Calculated properties

Calculations on carbon substituting for nitrogen in wurtzite indium nitride in P63mc, #186 (charge 0, 1 unpaired e⁻, defect conc. 1E20/cm³, temp. 300 K, BTE-RTA) with HSE06 (partly with r²SCAN force constants) + T-matrix and Boltzmann transport (remark: the same calculation in r2SCAN missed its lab check; leaves out scattering by the defect's spin or reorientation; rough, as its electronic state depends on the k-points) yield a phonon frequency f_50 at 50% of the accumulated κ_ph of 3.3 THz and a phonon MFP Λ at κ_cum/κ_L = 50% of 110 nm.

Calculations on fluorine substituting for tellurium in zinc-blende ZnTe (1E20 defects/cm3 of charge +1, F relaxes away from the ideal site, no phonon scattering by carriers, single-mode RTA, 300 K) with HSE06 (partly with r²SCAN force constants) + T-matrix and Boltzmann transport (remark: the same calculation in r2SCAN missed its lab check on dopants that give free carriers; the defect's scattering is probably a little low) yield a phonon frequency f_50 at 50% of the accumulated κ_ph of 0.85 THz and a phonon MFP Λ at κ_cum/κ_L = 50% of 150 nm.

With HSE06 (partly with r²SCAN force constants) + T-matrix and Boltzmann transport, we obtain for titanium substituting for gallium in ZB gallium arsenide (defect charge -1, spin moment 2 μ_B, concentration 1·10²⁰ cm⁻³, RTA solution at T = 300 K, neglecting scattering by free electrons and holes) (remark: the same calculation in r2SCAN missed its lab check on dopants that give free carriers; the defect's scattering is probably a little low; leaves out scattering by the defect's spin or reorientation; from a small supercell, whose images affect the defect strongly) a phonon frequency f_50 at 50% of the accumulated κ_ph of 1.6 THz and a phonon MFP Λ at κ_cum/κ_L = 50% of 140 nm.

Calculations on an interstitial chromium atom in zinc-blende GeSi (300 K, relaxation time approx., ordered approximant, 1e20 defects/cc, each with charge +1 and 5 unpaired e⁻, excl. free-carrier scattering) with r²SCAN + T-matrix and Boltzmann transport (remark: this method missed its lab check on dopants that give free carriers; leaves out scattering by the defect's spin or reorientation; the real, disordered material conducts heat much less well) yield a phonon frequency f_50 at 50% of the accumulated κ_ph of 1.6 THz and a phonon MFP Λ at κ_cum/κ_L = 50% of 780 nm.

Calculations on Zr on Mg's site in MgO in Fm-3m (charge +1, 1 unpaired electron, no free-carrier scattering, 1e20 defects/cm³, 300 K, relaxation-time approximation) with r²SCAN + T-matrix and Boltzmann transport (remark: this method missed its lab check on dopants that give free carriers; the defect's scattering is probably a little low; leaves out scattering by the defect's spin or reorientation) yield a phonon frequency f_50 at 50% of the accumulated κ_ph of 6.0 THz and a phonon MFP Λ at κ_cum/κ_L = 50% of 23 nm.